Compound	System	Functional	Remark	Result
clean (0001) facet of Ru	reaction C4H10O3P* + H2 → BuPO3H2 + H* at a full inhibitor layer of butylphosphonic acid (bound by BuPO3H2 → PC4H10O3* + ½ H2; 5.7 per nm²), 1.57 nm² supercell	RPBE//r²SCAN+rVV10	r2SCAN+rVV10 missed its lab check on layers' densities and losses; other bonds change too	ΔEr for non-interacting reactants going to non-interacting products -2.31 eV; energy cost of desorbing the volatile by-product -3.17 eV
surface reaction MoCl4(ads) + SiH3(ads) → MoCl3(ads) + SiH3Cl(ads) on Mo(110)	-	RPBE//rev-vdW-DF2	this method puts whole depositions too far uphill	ΔE_rxn (species adsorbed separately) 0.76 eV